CH3F adsorbed on a free monolayer of MoS2, coverage 0.72 per nm², intact / HSE06-D3//r2SCAN+rVV10 (remark: not checked against measurements) / adsorption energy (negative if bound) -0.21 eV
PF3 adsorbed on Ir(111) precovered with 5.0 P per nm², 1.61 nm² cell / rev-vdW-DF2 (remark: this method missed its lab check on clean surfaces; the surface itself rearranges; the layer rearranges into a higher form than its reference, and a lower one may exist) / adsorption energy (negative if bound) -1.40 eV
COS adsorbed on the clean anatase TiO2(101) surface, molecularly adsorbed at 0.86 per nm² / rev-vdW-DF2//r2SCAN+rVV10 (remark: not checked against measurements) / adsorption energy (negative if bound) -0.38 eV
PH3 precursor or reactant on an unpassivated monoclinic HfO2(-111) surface, molecularly adsorbed at 0.76 per nm² / ωB97M-V//r2SCAN+rVV10 (remark: not checked against measurements) / adsorption energy (negative if bound) -0.76 eV
H2O adsorbed on Si0.5Ge0.5(100), with OH on each dimer's Si and H on its Ge, on alternate sides of the row, coverage 0.82 per nm², intact / RPA+rSE@PBEsol//r2SCAN+rVV10 (remark: not checked against measurements; one random arrangement of the alloy) / adsorption energy (negative if bound) -0.67 eV
acetylacetone (enol) adsorbed on bare TiN(111), ending in Ti, molecularly adsorbed at 1.08 per nm² / vdW-DF2 (remark: the same calculation in r2SCAN+rVV10 missed its lab check; at best metastable, as a reacted form is lower in r2SCAN+rVV10) / adsorption energy (negative if bound) -3.40 eV
thiophene adsorbed on Si(100)-(2×1), with one H on each dimer atom, molecularly adsorbed at 0.85 per nm² / RPBE-D3//r2SCAN+rVV10 (remark: not checked against measurements) / adsorption energy (negative if bound) -0.30 eV
SiMe3Cl adsorbed on hydroxylated wurtzite ZnO(0001), with 5.6 bridging OH per nm², molecularly adsorbed at 0.92 per nm² / r2SCAN+rVV10 (remark: not checked against measurements; the slab has an unscreened polarization field; at best metastable, as a reacted form is lower in r2SCAN+rVV10) / adsorption energy (negative if bound) -0.64 eV
N2H4 adsorbed on the clean Cu(111) surface, molecularly adsorbed at 1.14 per nm² / vdW-DF2 (remark: the same calculation in r2SCAN+rVV10 missed its lab check) / adsorption energy (negative if bound) -0.48 eV
benzotriazole adsorbed on bare α-MoO3(010), molecularly adsorbed at 0.77 per nm² / rev-vdW-DF2//r2SCAN+rVV10 (remark: the gap nearly closes, so it's sensitive to the cell and method) / adsorption energy (negative if bound) -0.38 eV
acetic acid adsorbed on Ru(0001), with a quarter layer of O in hcp hollows (2×2), coverage 0.99 per nm², intact / RPA@PBEsol//r2SCAN+rVV10 (remark: not checked against measurements) / adsorption energy (negative if bound) -1.06 eV
adsorbed NHNH on Rh(111) with preadsorbed F at 11.9 atoms/nm², supercell area of 1.01 nm² / optB88-vdW//rev-vdW-DF2 (remark: the same calculation in rev-vdW-DF2 missed its lab check on clean surfaces) / adsorption energy (negative if bound) -2.45 eV / change in adsorption energy from the clean surface (positive if weaker) -0.52 eV
Al(C2H5)3 adsorbed on Al-terminated Al3Ti(110) precovered with 6.4 I per nm², 1.4 nm² cell / rev-vdW-DF2 (remark: this method missed its lab check on clean surfaces) / adsorption energy (negative if bound) -0.74 eV
HCl adsorbed on fluorinated hexagonal La2O3(0001), with 15.0 F per nm², coverage 0.83 per nm², intact / r2SCAN+rVV10 (remark: not checked against measurements; one of several forms of this termination; the surface is metastable, as it has a lower form; at best metastable, as a reacted form is lower in r2SCAN+rVV10) / adsorption energy (negative if bound) -0.43 eV
cyclo[CH2CH2CH2CH2CH2] adsorbed on Al/Sc-terminated Al3Sc(111) / RPBE//rev-vdW-DF2 (remark: the same calculation in rev-vdW-DF2 missed its lab check) / adsorption energy (negative if bound) 0.13 eV / formation energy (against CH4(g) and H2(g)) 4.23 eV
W(CO)6 on partially silylated alpha-cristobalite SiO2(101) with 2.4 OSiMe3 and 2.4 OH per nm², molecularly adsorbed at 0.61 per nm² / rev-vdW-DF2//r2SCAN+rVV10 (remark: not checked against measurements; one of several forms of this termination) / adsorption energy (negative if bound) -0.41 eV
octamethylcyclotetrasiloxane adsorbed on hydroxylated α-Al2O3(0001), with 15.3 bridging OH per nm², molecularly adsorbed at 0.73 per nm² / RPBE-D3//r2SCAN+rVV10 (remark: not checked against measurements) / adsorption energy (negative if bound) -1.18 eV
Al(iPr-amd)Cl2 adsorbed on Al/Ni-terminated NiAl(110), iPr-amd: N,N'-diisopropylacetamidinate / r2SCAN+rVV10//rev-vdW-DF2 (remark: the same calculation in rev-vdW-DF2 missed its lab check) / adsorption energy (negative if bound) -1.24 eV / formation energy (against Al(s), CH4(g), NH3(g), HCl(g) and H2(g)) 2.52 eV
MoO2Cl2 adsorbed on Mo(110) precovered with 23.2 B per nm², 1.12 nm² cell / r2SCAN+rVV10//rev-vdW-DF2 (remark: the same calculation in rev-vdW-DF2 missed its lab check on clean surfaces) / adsorption energy (negative if bound) -1.91 eV
Ti(N(CH3)2)2Cl2 adsorbed on Al-terminated γ-TiAl(110) / r2SCAN+rVV10//rev-vdW-DF2 (remark: the same calculation in rev-vdW-DF2 missed its lab check; the slab's lower magnetic state isn't used) / adsorption energy (negative if bound) -2.51 eV / formation energy (against Ti(s), CH4(g), NH3(g), HCl(g) and H2(g)) -2.19 eV
iPrOH adsorbed on bare Ti(0001), molecularly adsorbed at 0.84 per nm² / vdW-DF2 (remark: the same calculation in r2SCAN+rVV10 missed its lab check; at best metastable, as a reacted form is lower in r2SCAN+rVV10) / adsorption energy (negative if bound) -0.99 eV
acetic acid adsorbed on diamond(100)-(2×1), with one H on each dimer atom, coverage 0.99 per nm², intact / ωB97M-V//r2SCAN+rVV10 (remark: not checked against measurements) / adsorption energy (negative if bound) -0.34 eV
atomic H adsorbed on bare Ge(100), with buckled dimers (p(2×2)), coverage 0.78 per nm² / r2SCAN+rVV10 (remark: this method missed its lab check) / adsorption energy (negative if bound) -2.77 eV / adsorption energy (against half a free H2 molecule) -0.44 eV
HCl on InP(100) (2×2) with P dimers each bearing a single H, molecularly adsorbed at 0.72 per nm² / rev-vdW-DF2//r2SCAN+rVV10 (remark: not checked against measurements) / adsorption energy (negative if bound) -0.37 eV
pyrrole adsorbed on β-Si3N4(0001) with 6.0 F and 6.0 NH per nm², molecularly adsorbed at 0.67 per nm² / HSE06-D3//r2SCAN+rVV10 (remark: not checked against measurements) / adsorption energy (negative if bound) -0.47 eV
XeF2 adsorbed on amorphous InGaZnO4 with 6.9 OH per nm², coverage 0.86 per nm², intact / HSE06-D3//r2SCAN+rVV10 (remark: not checked against measurements; one small patch, and a learned potential made the glass; the surface is metastable, as it has a lower form; at best metastable, as a reacted form is lower in r2SCAN+rVV10) / adsorption energy (negative if bound) -0.74 eV
MoCl5(ads) on Si-terminated t-MoSi2(112) (H precoverage = 7.3 nm⁻²), supercell area of 1.24 nm² / rev-vdW-DF2 (remark: this method missed its lab check on clean surfaces; the layer rearranges into a higher form than its reference, and a lower one may exist; it may split as it lands) / adsorption energy (negative if bound) -2.40 eV
H2O adsorbed on θ-TaN(0001) terminated by a complete layer of NH at the sites of the next N, molecularly adsorbed at 1.12 per nm² / r2SCAN+rVV10 (remark: not checked against measurements; an idealized termination) / adsorption energy (negative if bound) -0.32 eV
CH3CH2CH3 adsorbate on the Hf/N-terminated HfN(100) facet / rev-vdW-DF2 (remark: this method missed its lab check; the program warned about an electronic state) / adsorption energy (negative if bound) -0.40 eV / formation energy (against CH4(g) and H2(g)) 0.94 eV
In(CH3)3/MgO(100) (clean surface), molecularly adsorbed at 0.71 per nm² / r2SCAN+rVV10 (remark: not checked against measurements) / adsorption energy (negative if bound) -1.31 eV
N2 adsorbed on Si-terminated TaSi2(10-12) / RPBE//rev-vdW-DF2 (remark: the same calculation in rev-vdW-DF2 missed its lab check) / adsorption energy (negative if bound) 0.02 eV / formation energy (against NH3(g) and H2(g)) 1.63 eV
adsorbed SiI3CH3 on the Si termination of C49-TiSi2(021) (indexed with a < c < b) / optB88-vdW//rev-vdW-DF2 (remark: the same calculation in rev-vdW-DF2 missed its lab check) / adsorption energy (negative if bound) -0.66 eV / formation energy (against CH4(g), SiH4(g), HI(g) and H2(g)) -2.67 eV